Formula & Symmetry & Theory & Volume [Å³/atom] \\
\hline
O$_{4}$PoPt$_{2}$ & I4$_{1}$/a, tetragonal & r²SCAN & 12.5 \\
Sc2Ga8Al & P4/mmm & r²SCAN & 17.6 \\
CGeMgSc$_{2}$ & P4/mmm, tetragonal & r²SCAN & 16.9 \\
TiRh$_{2}$Al$_{3}$ intermetallic & P4/mmm, tetragonal & r²SCAN & 14.2 \\
Sc$_{3}$Ag$_{4}$Al$_{2}$ intermetallic & C2/m, monoclinic & r²SCAN & 18.9 \\
Pd$_{2}$AgGa$_{6}$ intermetallic & C2/m, monoclinic & r²SCAN & 16.8 \\
Ba$_{9}$La$_{2}$S$_{12}$ (barium lanthanum sulfide) & C2/m, monoclinic & r2SCAN+rVV10 & 32.4 \\
CaTi$_{4}$Se$_{8}$ (calcium titanium selenide) & R$\bar{3}$m, rhombohedral & r²SCAN & 24.3 \\
V$_{2}$Ir$_{2}$Pd intermetallic & P4/mbm, tetragonal & r²SCAN & 14.5 \\
Ti5Si3C & P63/mcm & r²SCAN & 13.8 \\
AcInSn$_{2}$Br$_{8}$ (actinium indium tin bromide) & P$\bar{1}$, triclinic & r2SCAN+rVV10 & 37.0 \\
Ruddlesden-Popper CoO$_{4}$Sr$_{2}$ & - & r2SCAN+U & 13.1 \\